formula & space group & system & method & remark & result & experiment \\
\hline
AlMn2CuO6 & #15 & - & r2SCAN+U & - & volume per atom 10.7 Å³/atom & - \\
Zn3GaS4Cl & Cmc21 & - & r2SCAN+rVV10 & - & calculated energy gap 2.79 eV & - \\
Sn3Zn4Ag4O12 & #160 & - & DFT (r2SCAN) & - & modulus of elasticity in shear 31 GPa; Young's modulus (Y) 86 GPa & - \\
Ba4HfBi4 & P-43n & - & r2SCAN+rVV10 & - & E_form -1.00 eV atom⁻¹ & - \\
Ir2Sr3O9 & #167 & (01-12) slab & DFT (r2SCAN) & may be polar & surface energy γ 1.13 J/m2 & - \\
Na2MgSiS4 & I-42m & - & r2SCAN+rVV10 & - & volume per atom 19.7 Å³/atom & - \\
Ca5YWO5NF6 & P1 & - & r2SCAN+rVV10 & - & modulus of elasticity in shear 48 GPa; Young's modulus (Y) 125 GPa & - \\
W2HgSe2S2 & #164 & - & DFT (r2SCAN) & - & volume per atom 21.5 Å³/atom & - \\
α-Ga2O3 & R-3c & - & DFT (r2SCAN) & - & elongation of the equilibrium crystal shape 1; flatness of the equilibrium crystal habit 1.15; surface energy weighted by Wulff facet area fractions 1.43 J/m2; formation energy ΔEf for a 5 nm crystallite -1.959 eV atom⁻¹; Wadell sphericity of the Wulff polyhedron 0.94 & - \\
Nb4Tl2O11 & #15 & (100) slab & HSE06, as a correction to r2SCAN+rVV10 & - & ionization energy I from DFT-HSE06 5.31 eV; HSE06 electron affinity 2.16 eV & - \\
Ni9Fe3Mg2P7 & #174 & (12-31) slab & RPBE & - & DFT (RPBE) adsorption energy for C* 2.13 eV; DFT (RPBE) adsorption energy for O* -0.34 eV; RPBE adsorption energy difference E_ads(C) − E_ads(O) 2.47 eV & - \\
AlLaSrSiO6 & #216 & - & DFT (r2SCAN) & - & incompressibility 217 GPa & - \\
Ag6TeO8 & #148 & - & DFT (r2SCAN) & - & calculated density 7.20 g/cm³; formation energy ΔEcp relative to the most competing phases 42 meV per atom; E_coh 3.19 eV atom⁻¹ & - \\
MgS & R3m & - & HSE06+D3 & - & E_form -1.60 eV atom⁻¹ & MgS (Fm-3m): formation enthalpy = -346 kJ/mol (298.15 K) \\
orthorhombic copper germanate & #51 & (001) slab & r2SCAN+U+rVV10 & - & surface energy γ 0.41 J/m2 & - \\
Ta3LuO9 & #11 & - & HSE06 with spin-orbit coupling & - & Rashba-like share of the spin pattern at the bottom of the conduction band (HSE06 hybrid functional) 0.00 %; valley splitting Δv of the valence band edge at the HSE06 level 0.000 meV; offset of the smallest direct gap above the band gap from the HSE06 hybrid functional with spin-orbit interaction 0.14 eV & - \\